First-principles data

* interstitial molecular N2 in amorphous In-Ga-Zn-O with In:Ga:Zn of 5:1:3, mean of void-adjacent sites: r2SCAN + transition-state theory (remark: a learned potential made the glass; not checked against measurements; a lower hop is often missed; one hop doesn't show how mobile it is) log10 of the lowest-barrier hop rate per second for N2 migration, charge 0, at 100 °C -6.7, log10 of the lowest-barrier hop rate per second for N2 migration, charge 0, at 250 °C -1.3, log10 of the lowest-barrier hop rate per second for N2 migration, charge 0, at 400 °C 1.7
* H_i in a-In-W-O (In:W = 5:1), site-averaged value: DD-PBE0 + transition-state theory with r2SCAN prefactors (remark: a learned potential made the glass; not checked against measurements) log10 of the proton hop rate (s⁻¹) to another O, lowest-barrier hop, charge state +1, 100 °C 3.1
* interstitial H in amorphous Sn-Zn oxide (Sn:Zn = 1:2), mean over sites: DD-PBE0 + transition-state theory with r2SCAN prefactors (remark: a learned potential made the glass; not checked against measurements; only 6 of 18 sites gave a value; in r2SCAN it would probably ionise first at some sites) log10 hopping rate [s⁻¹], metal-bound H to OH, lowest-Ea hop, charge state -1, 100 °C 2.6, log10 hopping rate [s⁻¹], metal-bound H to OH, lowest-Ea hop, charge state -1, 250 °C 5.7, log10 hopping rate [s⁻¹], metal-bound H to OH, lowest-Ea hop, charge state -1, 400 °C 7.5
* an O vacancy holding one H in amorphous In2O3 (in cells of 150 atoms), mean over sites: DD-PBE0 + transition-state theory with r2SCAN prefactors (remark: a learned potential made the glass; not checked against measurements; only 5 of 12 sites gave a value; in r2SCAN it would probably ionise first at some sites) log10 hopping rate [s⁻¹], metal-bound H to OH, lowest-Ea hop, charge state +1, 100 °C 0.1, log10 hopping rate [s⁻¹], metal-bound H to OH, lowest-Ea hop, charge state +1, 250 °C 3.9, log10 hopping rate [s⁻¹], metal-bound H to OH, lowest-Ea hop, charge state +1, 400 °C 6.0
* a-SnO2 with interstitial H, site-averaged value: HSE06 + transition-state theory with r2SCAN prefactors (remark: a learned potential made the glass; not checked against measurements) log10 of the proton hop rate (s⁻¹) to another O, lowest-barrier hop, charge state +1, 100 °C 5.4, log10 of the proton hop rate (s⁻¹) to another O, lowest-barrier hop, charge state +1, 250 °C 7.5, log10 of the proton hop rate (s⁻¹) to another O, lowest-barrier hop, charge state +1, 400 °C 8.7
* H_i in a-In-Ta-O (In:Ta = 5:1), site-averaged value: r2SCAN + transition-state theory (remark: a learned potential made the glass; not checked against measurements; in r2SCAN it would probably ionise first at most sites) log10 rate constant (s⁻¹) at 100 °C for M–H → M′–H transfer over the lowest barrier, q = -1 0.7, log10 rate constant (s⁻¹) at 250 °C for M–H → M′–H transfer over the lowest barrier, q = -1 4.3, log10 rate constant (s⁻¹) at 400 °C for M–H → M′–H transfer over the lowest barrier, q = -1 6.3
* single N2 molecule in an interstitial position in amorphous 3:1 In-Ga oxide, mean of void-adjacent sites: DD-PBE0 + transition-state theory with r2SCAN prefactors (remark: a learned potential made the glass; not checked against measurements; a lower hop is often missed; one hop doesn't show how mobile it is) log10 of the lowest-barrier hop rate per second for N2 migration, charge 0, at 100 °C -12.3, log10 of the lowest-barrier hop rate per second for N2 migration, charge 0, at 250 °C -5.2, log10 of the lowest-barrier hop rate per second for N2 migration, charge 0, at 400 °C -1.3
* an O vacancy holding two H in amorphous InGaZnO4 (cooled at 3 K/ps), mean over sites: DD-PBE0 + transition-state theory with r2SCAN prefactors (remark: a learned potential made the glass; not checked against measurements; only 4 of 8 sites gave a value; in r2SCAN it would probably ionise first at some sites) log10 rate constant (s⁻¹) for the lowest-barrier conversion of two metal-bound H into one metal-bound H and a hydroxyl, q = 0, T = 100 °C -3.7, log10 rate constant (s⁻¹) for the lowest-barrier conversion of two metal-bound H into one metal-bound H and a hydroxyl, q = 0, T = 250 °C 1.0, log10 rate constant (s⁻¹) for the lowest-barrier conversion of two metal-bound H into one metal-bound H and a hydroxyl, q = 0, T = 400 °C 3.8
* interstitial H in amorphous In-Ga-Sn oxide (In:Ga:Sn = 4:1:1), mean over sites: r2SCAN + transition-state theory (remark: a learned potential made the glass; not checked against measurements) log10 of the proton hop rate (s⁻¹) to another O, lowest-barrier hop, charge state +1, 100 °C 3.9, log10 of the proton hop rate (s⁻¹) to another O, lowest-barrier hop, charge state +1, 250 °C 6.5, log10 of the proton hop rate (s⁻¹) to another O, lowest-barrier hop, charge state +1, 400 °C 8.0
* H_i in a-In-Y-O (In:Y = 5:1), site-averaged value: HSE06 + transition-state theory with r2SCAN prefactors (remark: a learned potential made the glass; not checked against measurements; leaves out hops that are too fast for the theory, which lowers the mean) log10 of the proton hop rate (s⁻¹) to another O, lowest-barrier hop, charge state +1, 400 °C 8.1
* F_O in amorphous In-Ga-Zn-O (In:Ga:Zn = 4:2:3), site-averaged value: HSE06 + transition-state theory with r2SCAN prefactors (remark: a learned potential made the glass; not checked against measurements; a lower hop is often missed; one hop doesn't show how mobile it is) log10 Γ for the lowest-barrier hop of F to another site, Γ in s⁻¹, q = +1, 100 °C -9.2, log10 Γ for the lowest-barrier hop of F to another site, Γ in s⁻¹, q = +1, 250 °C -2.8, log10 Γ for the lowest-barrier hop of F to another site, Γ in s⁻¹, q = +1, 400 °C 0.8
* O-site vacancy in amorphous quaternary In–Sn–Zn–O, In:Sn:Zn = 1:1:1, site-averaged value: HSE06 (relaxed in HSE06) + transition-state theory with r2SCAN prefactors (remark: a learned potential made the glass; not checked against measurements) log10 vacancy hopping rate [s⁻¹], lowest-Ea jump, charge +2, 100 °C 5.0, log10 vacancy hopping rate [s⁻¹], lowest-Ea jump, charge +2, 250 °C 7.3, log10 vacancy hopping rate [s⁻¹], lowest-Ea jump, charge +2, 400 °C 8.5
* O_i in a-In-Ga-O (In:Ga = 1:1), site-averaged value: HISS + transition-state theory with r2SCAN prefactors (remark: a learned potential made the glass; not checked against measurements; it may sooner change its charge at most sites; a lower hop is often missed) log10 Γ for the lowest-barrier hop of the O–O bond onto a different pair of O, Γ in s⁻¹, q = 0, 100 °C -7.8, log10 Γ for the lowest-barrier hop of the O–O bond onto a different pair of O, Γ in s⁻¹, q = 0, 250 °C -1.9, log10 Γ for the lowest-barrier hop of the O–O bond onto a different pair of O, Γ in s⁻¹, q = 0, 400 °C 1.4
* H_i in a-In-Mg-O (In:Mg = 5:1), site-averaged value: HSE06 + transition-state theory with r2SCAN prefactors (remark: a learned potential made the glass; not checked against measurements; in r2SCAN it would probably ionise first at some sites; leaves out hops that are too fast for the theory, which lowers the mean) log10 rate constant (s⁻¹) at 100 °C for M–H → M′–H transfer over the lowest barrier, q = -1 3.0, log10 rate constant (s⁻¹) at 250 °C for M–H → M′–H transfer over the lowest barrier, q = -1 5.7, log10 rate constant (s⁻¹) at 400 °C for M–H → M′–H transfer over the lowest barrier, q = -1 7.3